Crystal & Case & Theory & Remark & Energy of the saddle point relative to the starting site, without zero-point energy [eV] \\
\hline
outward diffusion of P on Si-terminated TiSi2 (C49) (021) & axes a < c < b, 1.2 P atoms/nm², from its most stable site 2.37 to 4.73 Å deep to that up to 2.37 Å deep & rev-vdW-DF2 & not checked against measurements; the real surface would probably be partly covered by its own adatoms; metastable, as a structure with a displaced host atom lies over 1 eV lower; a lower minimum on the inner side makes the barrier from there higher; the saddle leads to a state with a displaced host atom; not the effective barrier, as the route passes a lower minimum that would trap the atom & 0.04 \\
inward diffusion of F at the Ni/Si-terminated NiSi(010) surface & axes b < a < c, 1.7 F atoms/nm², from its most stable site up to 2.15 Å deep to that 2.15 to 4.3 Å deep & rev-vdW-DF2 & not checked against measurements; metastable, as a structure with a displaced host atom lies lower; a lower route may have been missed; the saddle leads to a state with a displaced host atom; not the effective barrier, as the route passes a lower minimum that would trap the atom & 0.67 \\
migration of atomic phosphorus out toward the stepped (10-15) face of ruthenium & 1.0 P atoms/nm², from the most stable site 2.15–4.3 Å below the surface to the most stable surface site & rev-vdW-DF2 & not checked against measurements; metastable, as a structure with a displaced host atom lies over 1 eV lower; a lower route may have been missed; not the effective barrier, as the route passes a lower minimum that would trap the atom & 0.02 \\
inward hopping of C atoms at the CoSi(100) surface with Co/Si termination & carbon at 1.3 atoms per nm², moving from its lowest energy minimum at depths up to 2.15 Å to its lowest at depths of 2.15 to 4.3 Å & r²SCAN+rVV10 on rescaled rev-vdW-DF2 geometries & not checked against measurements; the slab may have a lower magnetic state; not the effective barrier, as the route passes a lower minimum that would trap the atom & 1.96 \\
migration of atomic fluorine into the Al-terminated (001) face of θ-phase CuAl2 & F overlayer of areal density 5.5 nm⁻² (4 atoms per cell), most weakly held atom penetrating from its optimal site no more than 2.15 Å beneath the surface to its optimal site 2.15 to 5 Å beneath it, remainder left adsorbed & BEEF-vdW on rescaled rev-vdW-DF2 geometries & not checked against measurements; not the effective barrier, as the route passes a lower minimum that would trap the atom & 1.45 \\
penetration of atomic nitrogen into the scandium-terminated (010) surface of ScSi & axes c < a < b, 1.7 N atoms/nm², from its most stable site up to 2.15 Å deep to that 2.15 to 4.3 Å deep & BEEF-vdW on rescaled rev-vdW-DF2 geometries & not checked against measurements; not the effective barrier, as the route passes a lower minimum that would trap the atom & 0.45 \\
inward diffusion of Si at the Al-terminated γ-TiAl(110) surface & indices of the four-atom cell, 1.5 Si atoms/nm², from its most stable site up to 2.15 Å deep to that 2.15 to 5 Å deep & RPBE on rescaled rev-vdW-DF2 geometries & not checked against measurements; a whole plane shifted sideways, so it may depend on the slab's size; metastable, as a structure with a displaced host atom lies over 1 eV lower; the saddle leads to a state with a displaced host atom; not the effective barrier, as the route passes a lower minimum that would trap the atom & 1.02 \\
diffusion of F toward the bulk at the stepped Rh(211) surface & F overlayer of areal density 5.6 nm⁻² (4 atoms per cell), most weakly held atom penetrating from its optimal site no more than 2.15 Å beneath the surface to its optimal site 2.15 to 4.3 Å beneath it, remainder left adsorbed & BEEF-vdW on rescaled rev-vdW-DF2 geometries & not checked against measurements; metastable, as a structure with a displaced host atom lies lower; the saddle leads to a state with a displaced host atom; not the effective barrier, as the route passes a lower minimum that would trap the atom & 0.52 \\